First-principles data

Task: estimate the vdW-DF2 result for WCl5 adsorbed on bare Mo(110) (coverage 0.89 per nm², intact) (remark: at best metastable, as a reacted form is lower in r2SCAN+rVV10).
Answer: shortest bond from adsorbate W to surface Mo 2.63 Å